compound, space group, case, functional, conduction band minimum below the vacuum level [eV]
tetragonal Al3 As2 P1, "I-4m2, No. 119", "(100) slab, 4.0 Å slab", HSE06@PBE, 3.38